Simulation summary

formula & case & method & C_Q(⁶⁹Ga) [MHz] & net spin within the atom's Voronoi cell [electrons] \\
\hline
hexagonal gallium mononitride & defect pair of scandium on the gallium site and a nitrogen interstitial, charge 0, spin 1/2, about C1 symmetry, nucleus: Ga with 4 N at 1.92 to 1.94 Å, 2.75 Å from the atom with the most spin & r²SCAN on HSE06 geometries & 19.5 & 0.029 \\